Pb2ZrSnO6 (space group #99) by MACE-MPA-0 (machine-learned potential) => formation enthalpy -2.1 eV per atom
tetragonal perovskite strontium zirconate by r2SCAN meta-GGA => theoretical direct gap E_g,dir 4.221 eV